DFT results

Task: estimate the RPBE result for hcp-Ru STGB (11-21)[1-100] with B solute (one solute atom per 0.84 nm²) (remark: the same calculation in r2SCAN missed its lab check).
Answer: min E_seg vs. interstitial solute in bulk Ru (E_seg < 0: segregation favored) -0.32 eV

Q: What does r²SCAN give for C at the coincidence interface of Ru(0001) with N-terminated TiN(111) (substituting for Ru 1.7 Å from the interface plane, one solute atom per 1.01 nm², matched at 16:13 surface cells, rotated by 13.9°, TiN strained by 0.3% and 0.3%) (remark: not checked against measurements; an idealized interface, with no sites tried inside the TiN; the solute relaxes over 1 Å off that site)?
A: The E_seg relative to an interstitial site in bulk Ru (negative if bound) is -0.25 eV.

Q: What does RPBE give for H at the Ru(0001)/β-Si3N4(0001) coincidence interface (one solute atom per 1.58 nm², matched at 25:3 surface cells, rotated by 30°, Si3N4 strained by 2.6% and 2.6%) (remark: not checked against measurements; an idealized interface, with no sites tried inside the Si3N4)?
A: The min E_seg vs. interstitial solute in bulk Ru (E_seg < 0: segregation favored) is -0.62 eV.